We ran MPB, on r2SCAN with the gap of HSE06 on SrNb6O16 in Amm2 and found that its minimum wavelength for anomalous GVD in a waveguide is 708 nm.
We ran MPB, on r2SCAN with the gap of HSE06 on K2HgSnTe4 in #121 (remark: the shortest wavelength that was tried) and found that its minimum wavelength for anomalous GVD in a waveguide is 1163 nm.
When Y3SbO7 in #63 is calculated with MPB, on r2SCAN with the gap of HSE06, the minimum wavelength for anomalous GVD in a waveguide is 566 nm.
We ran MPB, on r2SCAN with the gap of HSE06 on monoclinic La2SiO5 and found that its minimum wavelength for anomalous GVD in a waveguide is 577 nm.
We ran MPB, on r2SCAN with the gap of HSE06 on AgInGeSe4 in #82 and found that its minimum wavelength for anomalous GVD in a waveguide is 907 nm.
When Ba3Sc4O9 in #148 is calculated with MPB, on r2SCAN with the gap of HSE06, the minimum wavelength for anomalous GVD in a waveguide is 603 nm.
We ran MPB, on r2SCAN with the gap of HSE06 on PbTi2O6 in Pbcn and found that its minimum wavelength for anomalous GVD in a waveguide is 707 nm.
When LiNbO3-type LiTaO3 is calculated with MPB, on r2SCAN with the gap of HSE06, the minimum wavelength for anomalous GVD in a waveguide is 605 nm.
We ran MPB, on r2SCAN with the gap of HSE06 on thortveitite-type In2Si2O7 and found that its minimum wavelength for anomalous GVD in a waveguide is 620 nm.